Calculated properties

* rhombohedral ordered In0.5Al0.5P0.5Sb0.5 in R3m, under biaxial strain of +2% in the (0001) plane: PBE near-Fermi-level density of states (DOS, window half-width ≈ 0.2 eV) 0.073 states/eV per atom, total energy per atom referenced to zero strain 7.025 meV per atom, direction-averaged in-plane stress σ_ip (positive for tension) 1.938 GPa
* orthorhombic CoCuAl in Pmmm: EAM (force field) cell volume per atom 15.6 A^3/atom